First-principles data

InAl$_3$AsBi$_3$ (Cm) (under biaxial strain of +2.4% in the (001) plane) was studied in r2SCAN, where its maximum distance from Al to its first-shell neighbors equals 2.823 Å and its strain perpendicular to the (001) plane equals -2.006 %.
Within PBEsol, theta-Al2O3 (C2/m) (+2.4% uniaxial strain along [001]) is found to have a maximum distance from Al to its first-shell neighbors of 2.006 Å and a strain averaged over the two transverse directions of -0.845 %.
InGaAlSb3 (Imm2) (-1% biaxial strain in the (100) plane) was studied in PBEsol, where its maximum distance from Al to its first-shell neighbors equals 2.674 Å and its strain perpendicular to the (100) plane equals 0.681 %.
Pb$_2$AlNbO$_6$ (Pmm2) (under biaxial strain of +1.5% in the (001) plane) was studied in LDA, where its maximum distance from Al to its first-shell neighbors equals 1.981 Å and its strain perpendicular to the (001) plane equals -1.202 %.
Sc$_2$NbVAl$_4$Sb$_4$ (C222) (under biaxial strain of -1.6% in the (010) plane) was studied in PBEsol, where its maximum distance from Al to its first-shell neighbors equals 3.544 Å and its strain perpendicular to the (010) plane equals 0.648 %.
AlTaO4 (C2/c) (+1.5% biaxial strain in the (001) plane) was studied in PBEsol, where its maximum distance from Al to its first-shell neighbors equals 1.825 Å and its strain perpendicular to the (001) plane equals -1.660 %.
Within PBE, Al$_4$GeSiS$_{10}$ (Pmn2$_1$) (under biaxial strain of +0.8% in the (001) plane) is found to have a maximum distance from Al to its first-shell neighbors of 2.610 Å and a strain perpendicular to the (001) plane of -0.546 %.
Within PBEsol, β-CuAlO$_2$ (under biaxial strain of +2% in the (010) plane) is found to have a maximum distance from Al to its first-shell neighbors of 1.796 Å and a strain perpendicular to the (010) plane of -2.061 %.